Calculated properties

AgLuBa2O4 in No. 123 by G0W0 with spin-orbit coupling => computed band gap 2.93 eV
TaGe2 in No. 62 by r2SCAN, harmonic => lowest optical phonon at Γ (negative if imaginary) by r2SCAN 82 cm⁻¹, highest phonon at Γ without the LO shift by r2SCAN 248 cm⁻¹, lowest phonon among the waves that double the cell (negative if imaginary) by r2SCAN 51 cm⁻¹, most imaginary phonon (negative, or 0 if there is none) by r2SCAN 0 cm⁻¹, top of the phonon spectrum by r2SCAN 251 cm⁻¹, mean phonon frequency by r2SCAN 164 cm⁻¹